Computed values

With r2SCAN+D3(BJ), we obtain for a sheet of Hf2Zr3Se4Te6 (Cm) (2 layers) an electronic density of states near the Fermi level (within about 0.2 eV) of 0.143 states/eV per atom.
Calculations on PtSe (platinum selenide) (P4<sub>2</sub>/m, tetragonal) with B3PW91 yield a calculated band-gap energy of 1.25 eV.
Calculations on the neutral point defect Ge<sub>i</sub> in FeNi<sub>2</sub>GeO<sub>6</sub> (R3, rhombohedral) (40-atom simulation cell, with respect to the elemental phases) with PBEsol (remark: doubtful) yield a formation energy of 0.72 eV.
With LDA, we obtain for the point defect Zn<sub>Ga</sub> (site 4 of 4) in ordered GaSe<sub>0.25</sub>S<sub>0.75</sub> (P-6m2, hexagonal) (substitution level 1/24) (remark: doubtful) a total spin moment per cell of 0.118 μ_B and a max. atomic spin moment m<sub>s</sub> of 0.013 μ_B.
With rVV10, we obtain for Cu<sub>2</sub>SnCl<sub>6</sub> (copper tin chloride) (R3, rhombohedral) a bulk modulus K of 21 GPa.
Calculations on ordered Ga<sub>0.8</sub>Al<sub>0.2</sub>As (100) (Imm2, orthorhombic) (slab thickness = 8.1 Å) with r²SCAN yield a surface formation energy of 0.75 J/m^2.
Calculations on the neutral point defect V<sub>C</sub> (next to 3 Si and 1 Sn) in ordered Sn<sub>0.5</sub>Si<sub>1.5</sub>GeC (P3m1, trigonal) (32-atom simulation cell, with respect to the elemental phases) with WC (remark: doubtful: it includes the strain energy of another functional's geometry) yield a formation energy of -0.16 eV.
With PBEsol, we obtain for a neutral Cu-on-Y antisite (14-fold site) in Y6CuBi2 (P31m) (27-atom cell) a spin polarisation of the electronic states near the Fermi level of -2.10 % and a max. atomic spin moment m<sub>s</sub> of 0.164 μ_B.
Calculations on a (101)-oriented film of TaAu intermetallic (around 8 Å thick, {221} surface in the parent cubic setting, substitutional Hg on the outermost Au sites) with HSE06 yield a calculated band-gap energy of 0.00 eV.
With HSE06, we obtain for Ag<sub>2</sub>CuIn<sub>4</sub> intermetallic (C2/m, monoclinic) (remark: doubtful: it includes the strain energy of another functional's geometry) a formation energy per atom of -0.03 eV atom⁻¹.
Calculations on ordered AlAs<sub>0.25</sub>P<sub>0.25</sub>Sb<sub>0.5</sub> (C2, monoclinic) with rSCAN yield a calculated band-gap energy of 1.45 eV.
Calculations on Ta<sub>2</sub>CrSe<sub>6</sub> (tantalum chromium selenide) (C2/m, monoclinic) with rVV10 (remark: without LO-TO splitting) yield a highest optical phonon frequency at Γ of 277 cm⁻¹.
Calculations on the neutral point defect V<sub>Sn</sub> (site 1 of 3) in Sn<sub>5</sub>TeSe<sub>5</sub> (P-1, triclinic) (periodic cell with 33 atoms) with PBEsol yield an electronic density of states near the Fermi level (within about 0.4 eV) of 0.458 states/eV per atom.
Calculations on a (100)-oriented film of AuIn<sub>3</sub> intermetallic (thickness of about 10 Å, with substitution of the outermost In by Sn) with LDA yield a work function φ of 4.29 eV.
With rVV10, we obtain for the point defect Sb<sub>Te</sub> (site 3 of 3) in ordered PtSe<sub>1.4</sub>Te<sub>0.6</sub> (P1, triclinic) (substitution level 1/6) a substitutional energy of -0.05 eV.
With HSE06, we obtain for the neutral point defect V<sub>Pb</sub> (site 4 of 4) in Pb<sub>4</sub>SnSeTe<sub>4</sub> (I4mm, tetragonal) (30-atom simulation cell, with respect to the elemental phases) (remark: doubtful: it includes the strain energy of another functional's geometry) a formation energy of 2.13 eV.